Within r2SCAN, Ir-193 Moessbauer spectrometry of triclinic AcCuIrO5 (space group P-1) is found to have a mean isomer shift δ with respect to metallic iridium of -0.05 mm/s.

monoclinic GdVO3 (space group Pc) was studied in r²SCAN+U, where its theoretical Eg equals 0.7 eV.

Within HSE06, monoclinic RbPdF4 (space group C2/c) is found to have a theoretical direct gap Eg^dir of 2.70 eV.

Within r2SCAN, orthorhombic Ag3Sn (space group Cmcm) is found to have a shortest Ag–Ag distance of 2.94 Å and a dNN(Ag–Sn) of 2.97 Å.

Within r²SCAN+rVV10, Y3Sb2Se (space group P-3m1) is found to have a 4p-projected electron count per Se site in the occupied bands of 4.7 and an occupied Se 4p band centre relative to EF of -4.99 eV.

Within r2SCAN, monoclinic Ru5Ir (space group Cm) is found to have an average Ru Bader charge of 0.07 e and an average Ir Bader charge of -0.35 e.

Within r²SCAN+U+rVV10, triclinic K2TlVCl6 (space group P-1) is found to have an energy offset ΔE to the next same-spin valence band of 0.04 eV.

tetragonal LaCoRuP2 (space group I-4m2) was studied in r2SCAN, where its La 5d partial density of states at the Fermi level per eV per La atom equals 0.51, its La 4f partial density of states at the Fermi level per eV per La atom equals 0.11, its Co 3d partial density of states at the Fermi level per eV per Co atom equals 0.39, its Ru 4d partial density of states at the Fermi level per eV per Ru atom equals 0.31 and its P 3p partial density of states at the Fermi level per eV per P atom equals 0.16.